DFT results

Task: estimate the DFT-HSE06 result for ScZrRuIr(110) [F-43m] (d_slab = 6.8 Å) (remark: doubtful).
Answer: density of states within about 0.2 eV of the Fermi level 0.545 states/eV per atom

Task: estimate the PBEsol+D3(BJ) result for SbP5(001) [P21/m] (d_slab = 16.3 Å).
Answer: density of states within about 0.2 eV of the Fermi level 0.077 states/eV per atom

Task: estimate the HISS+SOC result for the (100) surface of SrAg4 [I4/mmm] (8.6 Å film) (remark: doubtful).
Answer: density of states within about 0.2 eV of the Fermi level 0.327 states/eV per atom

Task: estimate the r2SCAN+SOC result for V9Ir(110) [C2/m] (d_slab = 7.9 Å).
Answer: density of states within about 0.2 eV of the Fermi level 1.263 states/eV per atom

Task: estimate the PBEsol+SOC result for Hf5Co4Pd [P4/mmm].
Answer: density of states within about 0.2 eV of the Fermi level 1.004 states/eV per atom, largest spin moment on one atom 0.745 μB and largest orbital moment on one atom, in size 0.055 μB

Task: estimate the DFT-r2SCAN result for Pd3PtGe2(001) [C2/c] (d_slab = 5.7 Å).
Answer: density of states within about 0.2 eV of the Fermi level 0.484 states/eV per atom

Q: What does DFT-PBEsol give for VCoNi2Si5(100) [Imm2] (d_slab = 5.7 Å)?
A: The density of states within about 0.2 eV of the Fermi level is 0.491 states/eV per atom.

Q: What does HISS give for a (10-10) film of Y3Rh2Au3 (about 12 Å thick (on the ordered crystal's own axes), with Co for the outermost Rh)?
A: The density of states within about 0.2 eV of the Fermi level is 0.421 states/eV per atom.

Q: What does rMS-RPBEl give for a (010)-cut slab of Au6Ag5Sn (film thickness ca. 9 Å, Miller–Bravais indices {11-20} in the hexagonal parent, Pd substitution at the outermost Ag positions) (remark: doubtful)?
A: The density of states within about 0.2 eV of the Fermi level is 0.363 states/eV per atom.

Task: estimate the DFT-PBEsol result for Ba2Pt2Al(10-10) [R-3m] (d_slab = 3.8 Å) (remark: doubtful: the cells may differ in a second way, such as a distortion that only some of them made, so their differences needn't come from the stated change).
Answer: density of states within about 0.2 eV of the Fermi level 0.573 states/eV per atom

Q: What does DFT-r2SCAN give for ZrAuIn [P-62m]?
A: The density of states within about 0.2 eV of the Fermi level is 0.450 states/eV per atom.

Task: estimate the DFT-r2SCAN result for Ba2Bi(100) [I4/mmm] (d_slab = 7.8 Å).
Answer: density of states within about 0.2 eV of the Fermi level 0.751 states/eV per atom

Q: What does HISS give for Cu6Al(11-20) [R-3m] (d_slab = 3.9 Å)?
A: The density of states within about 0.2 eV of the Fermi level is 0.279 states/eV per atom.

Q: What does DFT-PBEsol give for TiTaNbRh [P4mm]?
A: The density of states within about 0.2 eV of the Fermi level is 0.694 states/eV per atom, the mean Fermi velocity is 3.879 10⁵ m/s, the shear modulus (Hill average) is 70.20 GPa, the Young's modulus (Hill average) is 188.4 GPa, the elastic constant C11 is 267.9 GPa and the elastic constant C12 is 191.8 GPa.

Task: estimate the DFT-r2SCAN result for Ni2Sn(10-10) [P63/mmc] (d_slab = 11.0 Å).
Answer: density of states within about 0.2 eV of the Fermi level 0.691 states/eV per atom

Task: estimate the HISS result for Pd7SnP2 [Fmmm].
Answer: density of states within about 0.2 eV of the Fermi level 0.350 states/eV per atom

Task: estimate the r2SCAN+SOC result for LaAuZnAs2 [P3m1].
Answer: density of states within about 0.2 eV of the Fermi level 0.047 states/eV per atom

Q: What does DFT-r2SCAN give for Ti2Ge [I4/mcm]?
A: The density of states within about 0.2 eV of the Fermi level is 0.463 states/eV per atom.

Q: What does HSE12+SOC give for Rh3Al4 [R-3m]?
A: The density of states within about 0.2 eV of the Fermi level is 0.377 states/eV per atom.

Task: estimate the optB88-vdW result for the (10-10) surface of Mg3Y3IrZn2 [P-62m] (6.2 Å film).
Answer: density of states within about 0.2 eV of the Fermi level 1.063 states/eV per atom

Q: What does r2SCAN+SOC give for Au3Cu [R-3m]?
A: The density of states within about 0.2 eV of the Fermi level is 0.285 states/eV per atom and the mean Fermi velocity is 11.92 10⁵ m/s.

Task: estimate the AM05 result for TaNbMoP3(010) [Cm] (d_slab = 6.5 Å).
Answer: density of states within about 0.2 eV of the Fermi level 0.746 states/eV per atom

Q: What does DFT (LDA) give for the (110) surface of HfIrCoAl [F-43m] (8.7 Å film)?
A: The density of states within about 0.2 eV of the Fermi level is 0.606 states/eV per atom and the largest spin moment on one atom is 0.000 μB.

Task: estimate the DFT-r2SCAN result for the (110) surface of Ti3CrRu4 [P4/mmm] (6.4 Å film).
Answer: density of states within about 0.2 eV of the Fermi level 0.822 states/eV per atom and largest spin moment on one atom 3.256 μB